First-principles data

According to LAK on r2SCAN geometries, an O atom (bonded to 1 In, 1 Ga and 1 Zn at 1.87 to 2.10 Å) in a-In–Ga–Zn–O with cation ratio In:Ga:Zn = 2:1:1 (pristine, quenched model 2) (remark: such values missed their lab check; a learned potential made the glass) has a ¹⁷O NMR quadrupolar coupling parameter C_Q of 4.41 MHz.
According to HSE06 on r2SCAN geometries, an O atom (bonded to 1 In, 2 Ga and 1 Zn at 1.81 to 2.35 Å) in amorphous InGaZnO4 (cooled at 270 K/ps) (defect-free, quenched sample 7) (remark: such values missed their lab check; a learned potential made the glass) has a ¹⁷O NMR quadrupolar coupling parameter C_Q of 2.35 MHz.
At the DFT-r2SCAN level, an O atom (bonded to 2 In and 2 Ga at 1.84 to 2.41 Å) in a-In–Ga–Zn–O with cation ratio In:Ga:Zn = 4:2:3 (pristine, quenched model 6) (remark: such values missed their lab check; a learned potential made the glass) shows a ¹⁷O NMR quadrupolar coupling parameter C_Q of 2.46 MHz and an EFG asymmetry parameter η of 0.69.
According to HSE06 on r2SCAN geometries, an O atom (bonded to 2 In and 2 Zn at 2.06 to 2.14 Å) in a-In–Ga–Zn–O with cation ratio In:Ga:Zn = 5:1:3 (pristine, quenched model 4) (remark: such values missed their lab check; a learned potential made the glass) has a ¹⁷O NMR quadrupolar coupling parameter C_Q of -1.97 MHz.
At the DFT-r2SCAN level, an O atom (bonded to 3 Ga at 1.83 to 2.01 Å) in a-In–Ga–Zn–O with cation ratio In:Ga:Zn = 1:4:1 (pristine, quenched model 2) (remark: such values missed their lab check; a learned potential made the glass) shows a ¹⁷O NMR quadrupolar coupling parameter C_Q of 4.70 MHz and an EFG asymmetry parameter η of 0.57.
According to HSE06 on r2SCAN geometries, an O atom (bonded to 2 In, 1 Ga and 1 Zn; 2.73 Å from the defect) at interstitial H (charge +1; as a hydroxyl; nearest metals Zn at 2.3 Å, Ga at 2.4 Å, Zn at 2.7 Å, In at 2.8 Å and Ga at 2.9 Å) in a-In–Ga–Zn–O with cation ratio In:Ga:Zn = 3:1:2 (remark: such values missed their lab check; a learned potential made the glass) has a ¹⁷O NMR quadrupolar coupling parameter C_Q of 3.56 MHz.
At the LAK on r2SCAN geometries level, an O atom (bonded to 3 In and 1 Ga; 2.99 Å from the defect) at an O vacancy (charge +2; the missing O was bonded to 1 In and 2 Ga; nearest metals Ga at 1.8 Å, In at 2.3 Å, Ga at 2.7 Å, Ga at 2.8 Å and In at 3.2 Å) in a-InGaO (In:Ga = 1:1) (remark: such values missed their lab check; a learned potential made the glass; includes a lasting rearrangement of the glass) shows a ¹⁷O NMR quadrupolar coupling parameter C_Q of 2.02 MHz.
According to DFT-r2SCAN, an O atom (bonded to 3 Ga at 1.82 to 1.96 Å) in a-InGaO (In:Ga = 1:2) (pristine, quenched model 2) (remark: such values missed their lab check; a learned potential made the glass) has a ¹⁷O NMR quadrupolar coupling parameter C_Q of 6.26 MHz and an EFG asymmetry parameter η of 0.05.
At the LAK on r2SCAN geometries level, an O atom (bonded to 3 In and 1 Ga; 3.12 Å from the defect) at an O vacancy (charge 0; the missing O was bonded to 1 In and 2 Ga; nearest metals Ga at 1.6 Å, In at 1.7 Å, Ga at 2.4 Å, Zn at 2.6 Å and In at 3.4 Å) in amorphous In-Ga-Zn oxide (In:Ga:Zn = 3:1:1) (remark: such values missed their lab check; a learned potential made the glass) shows a ¹⁷O NMR quadrupolar coupling parameter C_Q of 3.34 MHz.
At the DFT-r2SCAN level, an O atom (bonded to 4 Zn; 2.76 Å from the defect) at an O vacancy holding two H (charge 0; as two H on metals; the missing O was bonded to 1 In and 3 Zn; nearest metals Zn at 1.9 Å, Zn at 2.1 Å, Zn at 2.2 Å, In at 2.3 Å and Zn at 3.0 Å) in a-InZnO (In:Zn = 1:3) (remark: such values missed their lab check; a learned potential made the glass) shows a ¹⁷O NMR quadrupolar coupling parameter C_Q of -1.79 MHz and an EFG asymmetry parameter η of 0.45.
At the LAK on r2SCAN geometries level, an O atom (bonded to 1 In and 3 Zn; 3.77 Å from the defect) at interstitial H (charge +1; as a hydroxyl; nearest metals Zn at 2.4 Å, In at 2.8 Å, Zn at 2.8 Å, Zn at 2.8 Å and In at 2.9 Å) in a-InZnO (In:Zn = 1:5) (remark: such values missed their lab check; a learned potential made the glass; includes a lasting rearrangement of the glass; the sign means little, as η is near 1) shows a ¹⁷O NMR quadrupolar coupling parameter C_Q of -2.74 MHz.
At the DFT-r2SCAN level, an O atom (bonded to 2 In and 1 Ga at 1.81 to 2.45 Å) in a-In–Ga–Zn–O with cation ratio In:Ga:Zn = 2:2:1 (pristine, quenched model 6) (remark: such values missed their lab check; a learned potential made the glass) shows a ¹⁷O NMR quadrupolar coupling parameter C_Q of 4.54 MHz and an EFG asymmetry parameter η of 0.22.
According to LAK on r2SCAN geometries, an O atom (bonded to 1 Ga and 2 Zn; 2.68 Å from the defect) at an O vacancy holding one H (charge +1; as H on metal; the missing O was bonded to 1 In, 1 Ga and 1 Zn; nearest metals Ga at 1.8 Å, In at 2.1 Å, Zn at 2.5 Å, Ga at 2.8 Å and Zn at 3.4 Å) in a-In–Ga–Zn–O with cation ratio In:Ga:Zn = 1:2:1 (remark: such values missed their lab check; a learned potential made the glass) has a ¹⁷O NMR quadrupolar coupling parameter C_Q of 5.12 MHz.
At the HSE06 on r2SCAN geometries level, an O atom (of a hydroxyl; neighbours Zn at 2.01 Å (which has 4 O), Ga at 2.03 Å (4 O); H at 0.984 Å; 0.98 Å from the defect) at interstitial H (charge -1; as a hydroxyl; nearest metals Zn at 2.6 Å, Ga at 2.6 Å, Ga at 2.7 Å, In at 3.3 Å and In at 3.3 Å) in a-In–Ga–Zn–O with cation ratio In:Ga:Zn = 1:3:2 (remark: such values missed their lab check; a learned potential made the glass; metals trap two of the electrons, and in HSE06 such forms are almost never as stable as charge +1) shows a ¹⁷O NMR quadrupolar coupling parameter C_Q of -5.69 MHz and an EFG asymmetry parameter η of 0.61.
At the LAK on r2SCAN geometries level, an O atom (bonded to 4 In; to 3 In without the defect; 3.41 Å from the defect) at an O vacancy holding two H (charge +2; as one H on metal and a hydroxyl; the missing O was bonded to 3 In; nearest metals In at 2.1 Å, In at 2.1 Å, In at 2.3 Å, In at 3.4 Å and In at 3.6 Å) in a-InZnO (In:Zn = 5:1) (remark: such values missed their lab check; a learned potential made the glass; includes a lasting rearrangement of the glass) shows a ¹⁷O NMR quadrupolar coupling parameter C_Q of 4.22 MHz.
According to LAK on r2SCAN geometries, an O atom (bonded to 3 In; 2.62 Å from the defect) at an O vacancy holding one H (charge -1; as H on metal; the missing O was bonded to 2 In, 1 Ga and 1 Zn; nearest metals In at 1.5 Å, In at 1.8 Å, In at 2.6 Å, In at 2.8 Å and Ga at 3.4 Å) in a-In–Ga–Zn–O with cation ratio In:Ga:Zn = 2:3:1 (remark: such values missed their lab check; a learned potential made the glass; metals trap two of the electrons, and in HSE06 such forms are almost never as stable as charge +1) has a ¹⁷O NMR quadrupolar coupling parameter C_Q of 5.17 MHz.
At the DFT-r2SCAN level, an O atom (bonded to 1 Ga and 3 Zn; to 1 Ga and 2 Zn without the defect; 2.72 Å from the defect) at an O vacancy holding one H (charge -1; as H on metal; the missing O was bonded to 1 Ga and 2 Zn; nearest metals Zn at 1.8 Å, Zn at 2.1 Å, Zn at 2.7 Å, Zn at 2.7 Å and Ga at 2.9 Å) in a-GaZnO (Ga:Zn = 1:5) (remark: such values missed their lab check; a learned potential made the glass; metals trap two of the electrons, and in HSE06 such forms are almost never as stable as charge +1) shows a ¹⁷O NMR quadrupolar coupling parameter C_Q of 2.48 MHz and an EFG asymmetry parameter η of 0.30.
According to LAK on r2SCAN geometries, an O atom (bonded to 1 Ga and 2 Zn; 3.05 Å from the defect) at an O vacancy (charge 0; the missing O was bonded to 1 In, 1 Ga and 1 Zn; nearest metals Ga at 1.4 Å, In at 1.8 Å, Zn at 2.4 Å, Zn at 3.2 Å and Zn at 3.3 Å) in a-In–Ga–Zn–O with cation ratio In:Ga:Zn = 1:1:2 (remark: such values missed their lab check; a learned potential made the glass) has a ¹⁷O NMR quadrupolar coupling parameter C_Q of 4.39 MHz.
At the DFT-r2SCAN level, an O atom (bonded to 1 Ga and 3 Zn; 3.59 Å from the defect) at an O vacancy holding two H (charge +2; as one H on metal and a hydroxyl; the missing O was bonded to 1 Ga and 3 Zn; nearest metals Ga at 1.9 Å, Zn at 1.9 Å, Zn at 2.1 Å, Zn at 2.8 Å and Zn at 3.3 Å) in amorphous Ga-Zn oxide (Ga:Zn = 1:2) (remark: such values missed their lab check; a learned potential made the glass) shows a ¹⁷O NMR quadrupolar coupling parameter C_Q of -2.18 MHz and an EFG asymmetry parameter η of 0.66.
According to HSE06 on r2SCAN geometries, an O atom (bonded to 4 Ga; 2.63 Å from the defect) at interstitial H (charge -1; as H on metal; nearest metals Ga at 1.6 Å, Ga at 2.1 Å, Ga at 2.8 Å, Ga at 2.8 Å and Ga at 3.5 Å) in amorphous Ga2O3 (remark: such values missed their lab check; a learned potential made the glass; usually not the lowest form at this charge) has a ¹⁷O NMR quadrupolar coupling parameter C_Q of 2.63 MHz.
According to HSE06 on r2SCAN geometries, an O atom (bonded to 4 Ga; 3.92 Å from the defect) at interstitial H (charge -1; as H on metal; nearest metals Ga at 1.7 Å, Ga at 2.0 Å, Ga at 2.5 Å, Zn at 2.9 Å and Ga at 3.1 Å) in a-GaZnO (Ga:Zn = 5:1) (remark: such values missed their lab check; a learned potential made the glass; usually not the lowest form at this charge) has a ¹⁷O NMR quadrupolar coupling parameter C_Q of 3.60 MHz.
At the HSE06 on r2SCAN geometries level, an O atom (bonded to 4 In at 2.14 to 2.30 Å) in non-crystalline In2O3 (pristine, quenched model 3) (remark: such values missed their lab check; a learned potential made the glass) shows a ¹⁷O NMR quadrupolar coupling parameter C_Q of -2.47 MHz.
According to r2SCAN with semicore states, an O atom (bonded to 2 In, 1 Ga and 1 Zn at 1.91 to 2.20 Å) in amorphous In-Ga-Zn oxide (In:Ga:Zn = 1:1:4) (defect-free, quenched sample 3) (remark: such values missed their lab check; a learned potential made the glass) has a ¹⁷O NMR quadrupolar coupling parameter C_Q of 1.67 MHz.
According to LAK on r2SCAN geometries, an O atom (bonded to 4 In at 2.10 to 2.34 Å) in a-InGaO (In:Ga = 2:1) (pristine, quenched model 1) (remark: such values missed their lab check; a learned potential made the glass) has a ¹⁷O NMR quadrupolar coupling parameter C_Q of -1.89 MHz.
According to DFT-r2SCAN, an O atom (bonded to 1 Ga and 2 Zn; 2.67 Å from the defect) at interstitial H (charge -1; as H on metal; nearest metals Ga at 1.6 Å, Zn at 2.0 Å, Zn at 2.1 Å, Zn at 3.2 Å and Zn at 3.3 Å) in a-In–Ga–Zn–O with cation ratio In:Ga:Zn = 1:3:6 (remark: such values missed their lab check; a learned potential made the glass; usually not the lowest form at this charge; the sign means little, as η is near 1) has a ¹⁷O NMR quadrupolar coupling parameter C_Q of -4.66 MHz and an EFG asymmetry parameter η of 0.93.